Calculated properties

amorphous Ge31Te6Se63 (at.%) / r2SCAN+rVV10 (remark: a learned potential made the glass; this method failed its lab check; its conductivities tend to be low) / k_AF (T = 600 K) 0.143 W/(m·K)
amorphous Ta2O5–Nb2O5–Bi2O3 (50 mol% Ta2O5, 30 mol% Nb2O5, 20 mol% Bi2O3) / r2SCAN+rVV10 (remark: a learned potential made the glass) / average Z*(Bi) 4.42 e / average Z*(Nb) 5.82 e / average Z*(O) -2.48 e / average Z*(Ta) 6.20 e
amorphous Ta61Ti26Al13 oxide / r2SCAN+rVV10 (remark: a learned potential made the glass) / mass density ρ_m 6.283 g/cm3 / E 92.174 GPa / ⟨CN_cation⟩ 5.321 / average bond length d_avg 1.924 angstrom / formation energy per atom (E_form) -3.095 eV atom⁻¹
amorphous C67Si33 (density 2.594 g/cm³) / r2SCAN+rVV10 (remark: a learned potential made the glass) / E 242.502 GPa / average bond length d_avg 1.786 angstrom / formation energy per atom (E_form) 0.450 eV atom⁻¹ / pressure (−Tr(σ)/3) -1.573 GPa
Ni61Si39 glass (at.%) / r²SCAN (remark: a learned potential made the glass) / harmonic specific heat at 100 K 0.246 kJ/(kg K) / harmonic specific heat at 150 K 0.350 kJ/(kg K) / harmonic specific heat at 200 K 0.412 kJ/(kg K) / harmonic specific heat at 250 K 0.449 kJ/(kg K) / harmonic specific heat at 300 K 0.472 kJ/(kg K) / harmonic specific heat at 400 K 0.497 kJ/(kg K)
amorphous Si0.76B0.24O0.55N0.89 / r2SCAN+rVV10 (remark: a learned potential made the glass) / average Z*(B) 2.04 e / average Z*(N) -2.18 e / average Z*(O) -1.86 e / average Z*(Si) 3.26 e
amorphous Sb24Ge16Se60 / r2SCAN with HSE06's shift (remark: a learned potential made the glass; this method failed a lab check: Tauc gap, between like materials) / calculated optical gap E_opt from Tauc extrapolation 1.389 eV
amorphous O45.45Hf18.18Si18.18N18.18, Si_O, mean over sites / HSE (remark: this method missed its lab check in oxides; a learned potential made the glass; only 2 of 6 sites gave a value) / E_t − E_V, vertical transition 0 → -1 4.34 eV / energy separation from the vertical 0 → -1 level up to the conduction band edge -0.11 eV
amorphous Ge46As5Sb19Te30 (at.%) / r2SCAN+rVV10 (remark: a learned potential made the glass) / dens. 5.57 g/cm3
amorphous Zn55Ga28Zr17 oxide / r²SCAN (remark: a learned potential made the glass) / static dielectric constant ε_0 14.316
amorphous HfO2–Y2O3 (94.2 mol% HfO2, 5.8 mol% Y2O3) / r2SCAN+rVV10 (remark: a learned potential made the glass) / average Z*(Hf) 5.01 e / average Z*(O) -2.51 e / average Z*(Y) 3.96 e
amorphous In2O3-SnO2-Ga2O3 (molar ratio 44.4:51.9:3.7) / r2SCAN+rVV10 (remark: a learned potential made the glass; this method failed its lab check; its conductivities tend to be low) / k_AF (T = 600 K) 0.883 W/(m·K)